Simulation summary

At the DFT-PBEsol level, neutral V$_\text{P}$ (next to 1 Al and 3 Ga) in GaAlP$_{2}$ in R3m (biaxially strained by +4.5% in the (0001) plane ({111} in cubic notation), cell of 28 atoms) (remark: doubtful) shows a net spin moment of the cell of 0.175 μB and a largest spin moment on one atom of 0.013 μB.

According to optB86b-vdW, neutral V$_\text{C}$ in SnGe$_{4}$C in P3m1 (24-site supercell, all Δμ = 0 relative to the elemental phases) (remark: doubtful: it includes the strain energy of another functional's geometry) has a defect formation energy of -2.63 eV.